Computed values

With r2SCAN+rVV10, we obtain for half-Heusler MgPdSb (F-43m) a rigidity modulus of 33 GPa and an elastic modulus of 88 GPa.
With r2SCAN, we obtain for B9C3N8 (P-4m2) a rigidity modulus of 401 GPa and an elastic modulus of 894 GPa.
With r2SCAN+rVV10, we obtain for ordered Ba0.2Sr0.8Te (I4/mmm) a rigidity modulus of 22 GPa and an elastic modulus of 55 GPa.
Calculations on BiB3O6 (C2) with r2SCAN+rVV10 yield a rigidity modulus of 38 GPa and an elastic modulus of 92 GPa.
With r2SCAN, we obtain for Rh6InAl4Sn (Pmmm) a rigidity modulus of 88 GPa and an elastic modulus of 230 GPa.
Calculations on Co13Ir2 (P-1) with r2SCAN yield a rigidity modulus of 107 GPa and an elastic modulus of 274 GPa.
With r2SCAN, we obtain for Ba3PO2N2H (C2/c) a rigidity modulus of 34 GPa and an elastic modulus of 88 GPa.
With r2SCAN, we obtain for Pd2VO6 (P42/mnm) a rigidity modulus of 86 GPa and an elastic modulus of 230 GPa.
Calculations on LiAl7O2N6 (Pbam) with r2SCAN yield a rigidity modulus of 106 GPa and an elastic modulus of 263 GPa.
With r2SCAN, we obtain for Sc2Ti6N7 (Fm-3m) a rigidity modulus of 169 GPa and an elastic modulus of 409 GPa.
With r2SCAN+rVV10, we obtain for SrBiO2Cl (I4mm) a rigidity modulus of 27 GPa and an elastic modulus of 68 GPa.
With r2SCAN, we obtain for Zr18O4N17 (C2/m) a rigidity modulus of 112 GPa and an elastic modulus of 279 GPa.
Calculations on AlHfSbO6 (P42nm) with r2SCAN yield a rigidity modulus of 120 GPa and an elastic modulus of 305 GPa.
With PBEsol, we obtain for BaCaPt4 (F-43m) a rigidity modulus of 54 GPa and an elastic modulus of 142 GPa.
Calculations on CdI2-type ZrTe2 with r2SCAN yield a rigidity modulus of 15 GPa and an elastic modulus of 36 GPa.
With r2SCAN, we obtain for Sr3ZrTi2N6 (Pmmn) a rigidity modulus of 52 GPa and an elastic modulus of 138 GPa.
Calculations on NiAs-type NbS (P63/mmc) with r2SCAN yield a rigidity modulus of 104 GPa and an elastic modulus of 263 GPa.
Calculations on TaMoO4 (Cmmm) with r2SCAN yield a rigidity modulus of 81 GPa and an elastic modulus of 219 GPa.
With r2SCAN+rVV10, we obtain for AgAsSe2 (P-1) a rigidity modulus of 11 GPa and an elastic modulus of 28 GPa.
Calculations on CaTh2N3F (R-3m) with r2SCAN+rVV10 yield a rigidity modulus of 54 GPa and an elastic modulus of 142 GPa.
With r2SCAN, we obtain for MgTi3Zn2Ga10 (P4/mmm) a rigidity modulus of 52 GPa and an elastic modulus of 132 GPa.
Calculations on Hf2ZrTa2FeOs6Ir3Al5 (P1) with r2SCAN yield a rigidity modulus of 141 GPa and an elastic modulus of 357 GPa.
With r2SCAN, we obtain for Na2AgAl13Te20 (P1) a rigidity modulus of 15 GPa and an elastic modulus of 36 GPa.
Calculations on YZrN2 (R-3m) with r2SCAN yield a rigidity modulus of 151 GPa and an elastic modulus of 367 GPa.